AM05 predicts that Ac4N2SeO2 (C2/m, monoclinic) (remark: doubtful: it includes the strain energy of another functional's geometry) has an energy of mixing ΔE_mix (reference states: Ac4N2O3 and Ac4N2Se3, both in space group C2/m) of 58.40 meV/atom.